First-principles data

InCs3F4 (R3m, #160) by SevenNet-l3i5 (machine-learned potential) => elastic constant C44 6.50 GPa, Poisson's ratio (Hill average) 0.281, longitudinal speed of sound in a polycrystal 2.258 km/s, transverse speed of sound in a polycrystal 1.245 km/s, elastic Debye temperature 135.0 K